Ti3VFe8 (R3m) by r²SCAN -> Bader partial charge averaged over Ti sites 1.29 e, Bader partial charge averaged over V sites 0.83 e, Bader partial charge averaged over Fe sites -0.59 e
CaBe(PO4)F (P21/c) by r²SCAN -> Bader partial charge averaged over Ca sites 1.69 e, Bader partial charge averaged over Be sites 1.77 e, Bader partial charge averaged over P sites 3.90 e, Bader partial charge averaged over O sites -1.62 e, Bader partial charge averaged over F sites -0.89 e
C7H5AgN2 (P21/c, #14) by r²SCAN+rVV10 -> Bader partial charge averaged over Ag sites 0.54 e, Bader partial charge averaged over C sites 0.25 e, Bader partial charge averaged over N sites -1.29 e, Bader partial charge averaged over H sites 0.06 e
CuAu6Zn5 (Cmmm, #65) by r²SCAN -> Bader partial charge averaged over Cu sites 0.34 e, Bader partial charge averaged over Au sites -0.59 e, Bader partial charge averaged over Zn sites 0.63 e
Ca3RhIn3Sn2 (P-62m) by r²SCAN -> Bader partial charge averaged over Ca sites 1.36 e, Bader partial charge averaged over Rh sites -1.25 e, Bader partial charge averaged over In sites -0.08 e, Bader partial charge averaged over Sn sites -1.30 e
C12H16Cl6N2O3 (P2/c) by r²SCAN+rVV10 -> Bader partial charge averaged over C sites 0.11 e, Bader partial charge averaged over H sites 0.45 e, Bader partial charge averaged over O sites -1.24 e, Bader partial charge averaged over N sites -1.21 e, Bader partial charge averaged over Cl sites -0.40 e
LaZn3Ga3 (P21/m, #11) by r²SCAN -> Bader partial charge averaged over La sites 1.44 e, Bader partial charge averaged over Zn sites -0.12 e, Bader partial charge averaged over Ga sites -0.36 e
C18H10Cl8CuF4N2S2 (P-1, #2) by r²SCAN+rVV10 -> Bader partial charge averaged over N sites -1.31 e, Bader partial charge averaged over H sites 0.12 e, Bader partial charge averaged over Cu sites 1.02 e, Bader partial charge averaged over C sites 0.28 e, Bader partial charge averaged over S sites 0.23 e, Bader partial charge averaged over Cl sites -0.30 e
CsMnGa2(PO4)3·2H2O (C2/c, #15) by r²SCAN+U -> Bader partial charge averaged over Cs sites 0.91 e, Bader partial charge averaged over Mn sites 1.61 e, Bader partial charge averaged over Ga sites 2.09 e, Bader partial charge averaged over H sites 0.63 e, Bader partial charge averaged over P sites 3.89 e, Bader partial charge averaged over O sites -1.49 e
RbHoO2 (R-3m, #166) by r²SCAN -> Bader partial charge averaged over Rb sites 0.81 e, Bader partial charge averaged over Ho sites 2.12 e, Bader partial charge averaged over O sites -1.47 e
RbKSc2Br8 (R-3, #148) by r²SCAN+rVV10 -> Bader partial charge averaged over Rb sites 0.89 e, Bader partial charge averaged over K sites 0.86 e, Bader partial charge averaged over Sc sites 1.87 e, Bader partial charge averaged over Br sites -0.69 e
ordered SrGa2.5Al1.5 (P-4m2, #115) by r²SCAN -> Bader partial charge averaged over Sr sites 1.36 e, Bader partial charge averaged over Ga sites -0.67 e, Bader partial charge averaged over Al sites 0.22 e
Sc2RuZn4 (P4/nmm, #129) by r²SCAN -> Bader partial charge averaged over Sc sites 1.50 e, Bader partial charge averaged over Ru sites -1.04 e, Bader partial charge averaged over Zn sites -0.49 e
BaAg4F12 (Im-3m, #229) by r²SCAN -> Bader partial charge averaged over Ag sites 1.44 e, Bader partial charge averaged over Ba sites 1.74 e, Bader partial charge averaged over F sites -0.63 e
Cd2SbAt (I-42d, #122) by r²SCAN+rVV10 -> Bader partial charge averaged over Cd sites 0.43 e, Bader partial charge averaged over Sb sites -0.45 e, Bader partial charge averaged over At sites -0.42 e
W3MoAl (C2/m) by r²SCAN -> Bader partial charge averaged over W sites -0.38 e, Bader partial charge averaged over Mo sites -0.15 e, Bader partial charge averaged over Al sites 1.29 e